the aqueous reaction Br2 + Si(OH)2(SiH3)2 → SiBr(OH)2(SiH3) + SiH3Br, undissociated molecules at 1 mol/L in pure water, no explicit solvent; ωB97M-V/SMD//B3LYP-D4 (remark: checked against only a few measurements); free energy of reaction ΔG_r (T = 25 °C): -309.0 kJ/mol; E_el(products) − E_el(reactants): -308.6 kJ/mol
aq. reaction forming Si(OH)4 plus ZrF3Cl from HCl plus ZrF3(OSi(OH)3), pure water as a continuum only, non-dissociated solutes at 1 mol/L; LC-ωPBE-D3(BJ)/SMD//B3LYP-D4 (remark: checked against only a few measurements); free energy of reaction ΔG_r (T = 25 °C): -5.7 kJ/mol